Simulation summary

HSE06 run on Li6SeO6 [R-3] finished: calculated minimum vertical gap between the valence and conduction bands = 4.89 eV, calculated band gap including spin-orbit coupling = 4.39 eV
r2SCAN run on NiRhSi [Pnma] finished: ratio of absorption cross-section to particle volume for a small sphere suspended in water at wavelengths of 400 to 700 nm = 14 μm²/μm³, ratio of absorption cross-section to particle volume for a small sphere suspended in water at wavelengths of 700 to 1350 nm = 5.5 μm²/μm³
r2SCAN run on Y2AgAu [P4/mmm] finished: ε″ (interband, 0.5 eV) = 64, ε″ (interband, 0.75 eV) = 50, ε″ (interband, 1 eV) = 24, ε″ (interband, 1.25 eV) = 10, ε″ (interband, 1.5 eV) = 6.2, ε″ (interband, 2 eV) = 5.5
r2SCAN run on KAu(N3)4 [C2/c] finished: elastic modulus c46 = 5.2 GPa
r2SCAN shifted to the HSE06 gap run on BeAm2Si2O7 [P-421m] finished: refractive index for 589 nm light polarised normal to the c axis = 2.23, refractive index n_c at 589 nm = 2.05
r2SCAN+U run on CaV2O4 [P1] finished: shortest V–O bond length = 1.93 Å, shortest Ca–O bond length = 2.16 Å
r2SCAN+rVV10 run on RbZr2Se6 [Immm] finished: ratio of absorption cross-section to particle volume for a small sphere suspended in water at wavelengths of 400 to 700 nm = 16 μm²/μm³, ratio of absorption cross-section to particle volume for a small sphere suspended in water at wavelengths of 700 to 1350 nm = 2.3 μm²/μm³
r2SCAN+U run on Y2Co(SO4)2(TeO3)2 [P-1] finished: E_VBM − E_VBM(opposite spin) = 0.14 eV, CBM offset between the two spin channels = 0.39 eV
r2SCAN run on Ce2US6 [Immm] finished: volume = 23.3 Å3/atom
r2SCAN+rVV10 run on C8H9N3 [P21/c] finished: E_hull = 157 meV per atom, cohesive energy (E_coh) = 4.92 eV/atom, calculated density = 1.39 g/cm³
r2SCAN run on LaYRh2In4 [Amm2] finished: unscreened Drude plasma frequency ħω_p = 3.67 eV, minimum unscreened plasma energy over polarizations = 3.48 eV, lowest-energy plasmon = 12.49 eV, solar absorptance of an opaque sample = 45 %, luminous transmittance of a 10 nm thick film = 25 %, width of the hyperbolic frequency range = 0.00 eV
r2SCAN run on Hf4RhGa [I422] finished: shortest Rh–Ga bond length = 2.65 Å, shortest Hf–Rh bond length = 2.81 Å
r2SCAN run on EuRh2P2 [I4/mmm] finished: Drude plasma energy ħΩ_p = 2.79 eV, RMS Fermi velocity = 2.38 ×10⁵ m/s, λ × ρ_0 = 17.2 ×10⁻¹⁶ Ω m², min. plasma freq. = 2.35 eV, largest principal plasma frequency = 3.51 eV, electrical resistivity times electron mean free path (ρ·λ) for transport along the best axis = 12.2 ×10⁻¹⁶ Ω m²
r2SCAN+rVV10 run on La4SbAs2P [P2/m] finished: density of states at the Fermi level with spin-orbit coupling = 0.04 per eV per atom
r2SCAN+rVV10 run on Pb2PdBr6 [P21/c] finished: hole eff. mass (7° from ab-plane normal) = 2.2 mₑ, hole effective mass along the b axis = 5.1 mₑ, hole mass 7° off the a-axis = 14 mₑ
r2SCAN+rVV10 run on antifluorite K2ReCl6 [Fm-3m] finished: site-averaged Re spin moment (incl. induced contributions) = 3 μ_B
r2SCAN run on Sr3ScSn2O9 [P-3m1] finished: resistivity × MFP, worst axis = 49.3 ×10⁻¹⁶ Ω m², charge-current spin polarization P_j = -97 %
r2SCAN run on ZrCrAs2 [P-3m1] finished: ⟨ε_2^inter⟩ (800–2500 nm) = 29
r2SCAN run on Zr2Pd9Bi [P4/mmm] finished: resistivity × MFP, worst axis = 67.8 ×10⁻¹⁶ Ω m²
r2SCAN run on Fe2AuAl [P4mm] finished: N_3d(E_F) of Fe in states/(eV·Fe atom) = 0.37, N_5d(E_F) of Au in states/(eV·Au atom) = 0.080, N_3p(E_F) of Al in states/(eV·Al atom) = 0.21
r2SCAN run on BaCeV2O8 [P-3m1] finished: effective mass of holes in the a–b plane = 1.5 mₑ
r2SCAN run on Rb2Zn3S4 [Ibam] finished: electron density-of-states effective mass = 0.27 mₑ, CB effective density of states at 300 K = 3.6e+18 per cm³, energy separation to the next conduction band = 0.73 eV, m_h = 2.3 mₑ, density of states effective mass of holes = 4.6 mₑ, VB effective density of states at 300 K = 2.5e+20 per cm³
r2SCAN run on MnPtCuGa [F-43m] finished: average volume of manganese atoms by Bader partitioning = 11.1 Å³, average volume of platinum atoms by Bader partitioning = 20.0 Å³, average volume of copper atoms by Bader partitioning = 11.6 Å³, average volume of gallium atoms by Bader partitioning = 12.4 Å³
r2SCAN+U run on T′-Pr2CuO4 [I4/mmm] finished: maximum atomic-sphere spin moment excluding 4f moments = 0.56 μ_B